| Compound | Space group | System | Method | Remark | Result |
|---|---|---|---|---|---|
| aqueous-phase silicon–nitrogen bond scission by two HF in silicon nitride modeled as the Si(NHSiH3)2(NH2)-NHSiH3 cluster | - | with 3 extra water molecules treated explicitly, 1 mol L⁻¹ preassembled etchant, via an associative pathway | ωB97M-V/SMD//B3LYP-D4 | this method missed its lab check; ωB97M-V's Si-N barriers are far below those from measured etch rates | gas-phase electronic contribution to the activation free energy at 25 °C 24.7 kJ mol⁻¹; implicit-solvent correction to the activation free energy at 25 °C 17.1 kJ mol⁻¹; zero-point component ΔE_ZPE of the Gibbs activation energy at 25 °C -6.8 kJ mol⁻¹; ΔH‡_thermal (25 °C, excl. ZPE) 0.1 kJ mol⁻¹; entropy correction (-TΔS) to the Gibbs activation energy at 25 °C -0.8 kJ mol⁻¹ |
| monoclinic hafnium(IV) oxide | P21/c, no. 14 | Ti_Hf–Ba_Hf complex, charge -3, spin 1/2, about C1 symmetry, nucleus: Ba with 8 O at 2.39 to 3.37 Å, part of the defect, 3.64 Å from the atom with the most spin | r2SCAN on HSE06 geometries | - | ¹³⁷Ba nuclear quadrupole coupling constant 102 MHz; N↑ − N↓ in the atom's Voronoi cell 0.000 electrons |